DFT results

r2SCAN0 predicts that CuAu5As2 (space group I4/mmm) (remark: doubtful: it includes the strain energy of another functional's geometry) has a ΔH_mix relative to Cu3As (Pm-3m) and Au3As (Pm-3m) of -4.134 meV/atom.
Hartree-Fock gives alpha-oxygen (O) (at a pressure of 6 GPa) a magnetic moment of 1.0 Bohr magnetons per atom.